Simulation summary

r2SCAN meta-GGA gives AlB3P4 (Cm) ((010) biaxial strain, ε∥ = +1.6%, ε⊥ = 0) a ΔE vs. the undeformed cell of 7.661 meV/atom and an average in-plane stress (tensile positive) of 5.559 GPa. HSE12s gives TiSiO4 (I-4) (+3% biaxial strain in the (001) plane) a theoretical bandgap of 6.0 eV. DFT (PBEsol) gives LiCuS (P-6m2) a stiffness matrix element C44 of 1.72 GPa and a Poisson's ratio (Voigt–Reuss–Hill average) of 0.415. DFT (PBEsol) predicts that CdPb3Te4 (Pmmm) has an average volume per atom of 32 Å3/atom. r2SCAN meta-GGA gives BaPtZnIn (R3m) (remark: without LO-TO splitting) a highest Γ-point phonon frequency of 183 cm^-1. HSE06 hybrid DFT gives GaAl2Zn3Y3La3 (Imm2) a theoretical bandgap of 0.0 eV. DFT (PBEsol) predicts that RuMgGe2O6 (C2/m) (lattice fixed to that of MgRuPb2O6) has a density of electronic states g(E) within roughly 0.2 eV on either side of the Fermi level of 0.426 states/eV per atom, a spin polarization near the Fermi level of 20.69 % and a largest on-site spin moment of 0.349 μB. r2SCAN meta-GGA predicts that Na2HgCl3I (P1) (on the lattice of Ag2HgCl3I) has a frequency of the lowest Γ-point optical mode (negative values denote imaginary frequencies) of 19.60 cm^-1, an orientationally averaged electronic relative permittivity εr,∞ of 2.923 and a n∞ (orientational average) of 1.710.